First-principles data

* B2 Co2 Hf1 in No. 139, Rh(Co) center, 10% Rh-doped: TM near-Fermi-level density of states (DOS, window half-width ≈ 0.4 eV) 0.422 states/eV per atom